First-principles data

Calculations on substitutional Zr on the Sr site in Sr$_{2}$NiZn$_{2}$P$_{3}$ [P6$_{3}$/mmc, #194] (substitution level 1/12) with r²SCAN+rVV10 yield a N(E) within ~0.4 eV of E$_{F}$ of 0.232 states/eV per atom. Calculations on substitutional Bi on the Te site (site 5 of 6) in HfMo$_{3}$Se$_{2}$Te$_{6}$ [P3m1, #156] (substitution level 1/24) with rev-vdW-DF2 (remark: doubtful: it includes the strain energy of another functional's geometry) yield an energy of substitution of 1.46 eV. With HSE, we obtain for the (0001) surface of Pd2SnSe3 [P-3m1] (15.0 Å film) an E$_{vac}$ − E$_{F}$ of 4.64 eV. Calculations on V substituting for Hg in cinnabar (HgS) [P3221] (1 in 12) with r²SCAN yield a total spin moment m$_{s}$ of the cell of 3 μ_B and a largest local magnetic moment (spin contribution) of 2.482 μ_B. Calculations on Hf2Ni4ZnAl [P-3m1] with GGA-PBEsol yield a N(E) within ~0.2 eV of E$_{F}$ of 0.654 states/eV per atom, a G$_{Hill}$ of 64.37 GPa, a Hill-averaged Young's modulus of 171.4 GPa, an elastic constant C$_{11}$ of 258.8 GPa, an elastic constant C$_{12}$ of 134.1 GPa and an elastic constant C$_{13}$ of 117.5 GPa. With HSE12s, we obtain for a Ta$_{4}$C$_{2}$SbAs(11$\bar{2}$0) slab [P$\bar{6}$m2, #187] (8.3 Å thick layer) an E$_{vac}$ − E$_{F}$ of 4.35 eV. Calculations on the neutral Xe interstitial in Li$_{2}$Cu$_{2}$TeO$_{6}$ [C2/m, #12] (33-site supercell) with RS-DDH yield a theoretical max. energy gap near E$_{F}$ of 2.369 eV, a theoretical energy separation between the highest filled and lowest empty states of 2.369 eV, a total spin moment m$_{s}$ of the cell of 0.000 μ_B and a largest local magnetic moment (spin contribution) of 0.702 μ_B. With r²SCAN, we obtain for a neutral Al vacancy (next to 4 Cu and 4 Rh) in Rh$_{3}$CuAl$_{4}$ [Pmmm, #47] (32-site supercell) a N(E) within ~0.4 eV of E$_{F}$ of 0.380 states/eV per atom. Calculations on substitutional Nb on the vanadium site in Ti$_{3}$VC$_{2}$P$_{2}$ [P3m1, #156] (substitution level 1/4) with SevenNet-l3i5 (machine-learned potential) yield an energy of substitution of 0.46 eV. Calculations on an Y$_{5}$N(11$\bar{2}$0) slab [R$\bar{3}$m, #166] (5.2 Å thick layer) with v2-sregTM yield a N(E) within ~0.2 eV of E$_{F}$ of 1.802 states/eV per atom. Calculations on PbGe$_{4}$ [Imm2, #44] with PET-OMAD-S (machine-learned potential) yield a G$_{Hill}$ of 26.89 GPa, a Hill-averaged Young's modulus of 68.63 GPa, a maximum phonon frequency at Γ (simulation cell) of 262.6 cm-1, a ν (Hill average) of 0.276, a longitudinal sound velocity v$_{l}$ (polycrystalline) of 3.702 km/s and a polycrystalline shear wave velocity of 2.059 km/s. Calculations on fluorite-type PtSn$_{2}$ with r²SCAN yield a N(E) within ~0.4 eV of E$_{F}$ of 0.328 states/eV per atom.